| Formula | Space group | Functional | Remark | Bulk modulus B_0 [GPa] |
|---|---|---|---|---|
| Mg5ZnSe | #123 | SevenNet-l3i5 (machine-learned potential) | - | 46 |
| RbCu2AgTeSe | Cm | MACE-MPA-0 (machine-learned potential) | - | 14 |
| CaBiTe3 | C2/m | DFT-PBEsol | - | 28 |
| Au2SnBi2 | #11 | PET-OMAD-S (machine-learned potential) | - | 56 |
| Cu2InScSe3S | P1 | SevenNet-0 (machine-learned potential) | - | 52 |
| Mg4CoPt3Sb4 | #215 | PET-OMat-S (machine-learned potential) | - | 88 |
| Hf2Ti4CN3 | #5 | DFT-PBEsol | - | 206 |
| LiTiPdTl | #216 | DFT-PBEsol | - | 115 |
| BaSrHf3Se8 | #8 | MACE-MPA-0 (machine-learned potential) | - | 40 |
| NaAgTe | Cmme | MACE-MPA-0 (machine-learned potential) | doubtful: it relaxed to a cell whose proportions differ from the given one's by over 8% | 15 |
| Mg3Hf4Zr2 | #2 | DFT-PBEsol | - | 78 |
| TaNbCo6Al4 | #139 | PET-OMat-S (machine-learned potential) | - | 186 |